With r²SCAN on HSE06 geometries, we obtain for Nb on Zr's site next to Si on Zr's site in monoclinic ZrO2 in P21/c (charge 0, spin 1/2, about C1 symmetry, nucleus: Nb with 7 O at 2.00 to 2.51 Å, part of the defect and with the most spin) (remark: transition-metal guests' couplings missed their lab check; the orbital term is left out, and may be large; in a test radical the isotropic part was over 25% off the all-electron value) a dipolar ⁹³Nb hyperfine coupling T (A∥ = A$_{iso}$ + 2T) of 86.0 MHz.